Calculations on Zn2Cd2Se3Te (Cm) (under biaxial strain of -1.5% in the (001) plane) with r²SCAN yield a lattice constant a of 15.40 Å, a lattice parameter b of 4.162 Å, a unit-cell parameter c of 7.434 Å, a density of 5.595 g/cc, a mean NN distance of 2.538 Å and a minimum first-shell coordination distance d_min of Zn of 2.474 Å.

With WC, we obtain for Co2Hf (Fd-3m) (remark: doubtful) a total magnetic moment per atom of 0.00 μB per atom.

Calculations on CsCl-type OsZr with GGA-PBE (remark: doubtful) yield an average v_F of 6.919 10⁵ m/s.

Calculations on MnAuF4 (I4/mcm) with PBE+U yield a total magnetic moment per atom of 0.67 μB per atom.